crystal; symmetry; functional; remark; minimum optical phonon frequency ω_min at the Γ point (imaginary modes negative) [1/cm]
TaPt; P4/nmm; MACE-MPA-0 (machine-learned potential); -; 85.48
Ba2Cu2Cd2S5; C2/m, No. 12; MACE-MPA-0 (machine-learned potential); -; 39.47
ScInTe2; R-3m; PET-MAD-S 1.6 (machine-learned potential); -; 53.70
Ni7Al; I4/mmm, No. 139; EAM (force field); -; 159.5
La6NbO12; R-3; GGA-PBEsol; -; 88.18
CaIrIn2; Cmcm, No. 63; PET-MAD-S 1.6 (machine-learned potential); -; 79.17
NbW3Mo6; P2_1/m, No. 11; SevenNet-l3i5 (machine-learned potential); -; 83.01
RuAgCu2; P3m1, No. 156; r²SCAN; doubtful; 61.54